According to LDA, NaTlO2 (I41/amd) (remark: doubtful: it includes the strain energy of another functional's geometry) has a formation energy per atom of -1.36 eV atom⁻¹.

According to SOGGA, L1₂-ordered Pt3Ag(311) (3.6 Å film) has an electron work function of 5.10 eV.